DFT results

## SbVO4 [P2_1/c]
DFT (PBEsol) results
remark: not the ground state
smallest interatomic separation: 1.982 angstrom

## ZnBi2O4 [C2/m]
HSE06 hybrid DFT results
smallest interatomic separation: 2.003 angstrom